Computed values

Sc4C3 (space group I-43d), Ag interstitial (Ag_i); r²SCAN (remark: with the framework broken); binding energy of a single interstitial Ag atom: -5.64 eV
Li3Ga7 (space group R-3m); r²SCAN+rVV10; bulk modulus K: 52 GPa